Calculated properties

Fe3Cr3Ge2 (space group R32, #155) by MS-B86bl (remark: doubtful) -> enthalpy of formation 0.07 eV/atom
Lu5Se4O (space group I4/mmm, #139) by SOGGA11 -> mean atomic volume 21.2 Å³ per atom